DFT results

triclinic Ba3YWAs5 (No. 2) by r2SCAN meta-GGA → theoretical least direct gap 0.79 eV
Nb2HgZn2Al2Si2 (P21/m) by r2SCAN meta-GGA → formation energy -0.3 eV per atom
orthorhombic Fe3IrCd (No. 51) by r2SCAN meta-GGA → largest atomic moment 3.09 μB, size of the spin polarisation at Fermi level 17 %
monoclinic Ru2VO6 (No. 4) by r2SCAN+U → volume 10 Å³ per atom
orthorhombic Ca4NiO5 (No. 26) by HSE06 hybrid DFT → theoretical band gap 4.4 eV
monoclinic CaAgO2 (No. 12) by r2SCAN meta-GGA → formation energy -1.7 eV per atom
vanadium dioxide(M1) (No. 14) by r2SCAN meta-GGA → largest atomic moment 0.86 μB, magnetisation 0.40 T, size of the spin polarisation at Fermi level 100 %, lead of parallel spins over the best other order 55 meV per magnetic atom
cubic CaMgCu4 (No. 216) by r2SCAN meta-GGA → bulk modulus 86 GPa
rhombohedral Mg3Pt5F24 (No. 148) by r2SCAN meta-GGA → density 6.22 g/cm³, cohesive energy 3.85 eV/atom
orthorhombic Ni2MnO4 (No. 74) by r2SCAN+U → magnetic moment 1.0 μB per atom
Sr3MnO5 (P4/mmm) by r2SCAN+U → largest atomic moment 2.53 μB, magnetisation 0.00 T, lead of parallel spins over the best other order -66 meV per magnetic atom
Dy2ScGe2 (P4/mbm), compare: mixture by DFT (PBEsol) (remark: 4f moments left out) → largest moment on an atom in PBEsol 0.00 μB